Simulation summary

formula; space group; system; theory; result
rhombohedral GaTi2N(11-20) surface; R3m, no. 160; 4.4 Å thick layer; LDA; density of states within about 0.2 eV of the Fermi energy 0.591 states/eV per atom
WTiSiC3; P3m1; (11-20) surface, 9.5 Å film; PBEsol; density of states within about 0.2 eV of the Fermi energy 0.360 states/eV per atom
orthorhombic InPt3Rh(001) surface; Cmcm, no. 63; 3.9 Å thick layer; HSE12; density of states within about 0.2 eV of the Fermi energy 0.576 states/eV per atom
hexagonal Ni3SrGe2(10-10) surface; P6_3/mmc, no. 194; 10.4 Å thick layer; HSE06; density of states within about 0.2 eV of the Fermi energy 0.465 states/eV per atom
tetragonal CuNi2Ti(110) surface; P4/mmm, no. 123; 10.7 Å thick layer; r2SCAN; density of states within about 0.2 eV of the Fermi energy 0.423 states/eV per atom
orthorhombic Ni2CoMo(001) surface; Cmcm, no. 63; 4.1 Å thick layer; HSE06; density of states within about 0.2 eV of the Fermi energy 0.342 states/eV per atom
LuNiAl2; Cmcm; (001) surface, 13.5 Å film; r2SCAN; density of states within about 0.2 eV of the Fermi energy 0.486 states/eV per atom
tetragonal Cu4Y; I4/mmm, no. 139; -; r2SCAN+D3(BJ)-ATM; density of states within about 0.2 eV of the Fermi energy 0.417 states/eV per atom
monoclinic Ti3Se4(110) surface; C2/m, no. 12; 16.6 Å thick layer; EV93; density of states within about 0.2 eV of the Fermi energy 0.799 states/eV per atom
monoclinic MnMo2V6(010) surface; C2/m, no. 12; 6.4 Å thick layer; r2SCAN+rVV10; density of states within about 0.2 eV of the Fermi energy 1.124 states/eV per atom
Sr2In2Al; C2/m; (100) surface, 10.4 Å film; OFR2; density of states within about 0.2 eV of the Fermi energy 0.866 states/eV per atom
Cr4Fe; C2/m; -; r2SCAN; "density of states within about 0.2 eV of the Fermi energy 0.647 states/eV per atom; spin polarization near EF 22.67 %; largest atomic spin magnetic moment 2.527 μ_B"